Simulation summary

Compound; Space group; Method; Result
NbV4Ga; Cmmm; r2SCAN; "4d orbital population per Nb atom (occupied states) 4.5; DOS-weighted average of E − E_F over occupied Nb 4d states -2.11 eV; 3d orbital population per V atom (occupied states) 3.9; DOS-weighted average of E − E_F over occupied V 3d states -1.73 eV; 4s orbital population per Ga atom (occupied states) 1.2; DOS-weighted average of E − E_F over occupied Ga 4s states -7.33 eV"
orthorhombic Zr5Pd3; #47; r2SCAN; "4d orbital population per Zr atom (occupied states) 3.0; DOS-weighted average of E − E_F over occupied Zr 4d states -1.78 eV; 4d orbital population per Pd atom (occupied states) 9.2; DOS-weighted average of E − E_F over occupied Pd 4d states -3.74 eV"